Crystal  Space group  Functional  Formation energy [eV atom⁻¹]
rhombohedral YCrN2  #166  DFT (r2SCAN)  -1.30
hexagonal Ni7B3  #186  DFT (r2SCAN)  -0.26
LuCr2VS6  R-3  r²SCAN+rVV10  -1.40
orthorhombic NpSeS  #63  DFT (r2SCAN)  -1.82
triclinic Rb4Pb2Ti3O7  #2  r²SCAN+rVV10  -2.36
Li4HgP2  R-3m  DFT (r2SCAN)  -0.62
Gd2Co17  R-3m  DFT (r2SCAN)  -0.06
WO2F2  Pmc21  HSE06+D3  -2.34